Simulation summary

Calculations on substitutional Cl on the C site (ClC) in 4H-silicon carbide (space group P6_3mc) (polytype 4H, C(h) site, q = 0, 1 unpaired electron(s), defect density 1×10^20 cm^-3, T = 300 K, within the RTA) with PBEsol (partly with r2SCAN force constants) + T-matrix and Boltzmann transport (remark: the same calculation in r2SCAN missed its lab check; leaves out scattering by the defect's spin or reorientation; from a small supercell, whose images affect the defect strongly) yield an upper cutoff frequency for 50% of the cumulative phonon thermal conductivity of 2.6 THz and a phonon mean free path ℓ at which the normalised accumulated κ is 50% of 1800 nm.
With HSE06 (partly with r2SCAN force constants) + T-matrix and Boltzmann transport, we obtain for substitutional Be on the Ga site (BeGa) in indium gallium zinc oxide (space group R3m) (ordered host, 1×10²⁰ defects per cm³ in charge state +1, at 300 K, within the RTA, excluding free-carrier scattering) (remark: the same calculation in r2SCAN missed its lab check on dopants that give free carriers; the defect's scattering is probably a little low; the real, disordered material conducts heat much less well) an upper cutoff frequency for 50% of the cumulative phonon thermal conductivity of 1.3 THz and a phonon mean free path ℓ at which the normalised accumulated κ is 50% of 250 nm.